AlB2PAs2 (Imm2), +2.4% axial strain in the [010] direction by DFT-PBEsol -> calculated Eg^dir 0.954 eV